First-principles data

monoclinic HfO₂(001) after fluorination, with 7.6 F atoms/nm² in bridge sites, surface Hf atom (bonded to 5 O and 2 F; 1.4 Å below the surface's top heavy atom; one of 4 alike) by PBEsol ΔSCF on r2SCAN+rVV10 geometries (remark: its lab check passed, but had no case like this; one of several forms of this termination; the surface is metastable, as it has a lower form; less sure for a transition metal in a compound) => Hf 4f7/2 binding energy shift relative to the substrate peak 0.31 eV
α-cristobalite SiO₂(101) surface with 4.9 single silanol groups per nm², Hf atom (in C7H11HfO2; bonded to 2 O and 5 C, and to O of the surface) of the adsorbed product of the step O-Hf(MeCp)2(OMe)* + H2O → O-Hf(MeCp)(OH)(OMe)* + MeCpH (earlier: Hf(MeCp)2Me(OMe) binds at O-H and loses Me as CH4), adsorption density 0.61 nm⁻² by HSE06 ΔSCF on r2SCAN+rVV10 geometries (remark: not checked against measurements; the product may have lower forms; less sure for a transition metal in a compound) => core-level Hf 4f7/2 binding-energy shift (relative to Hf bonded to O and 11 C in gaseous Hf(MeCp)2Me(OMe)) 1.41 eV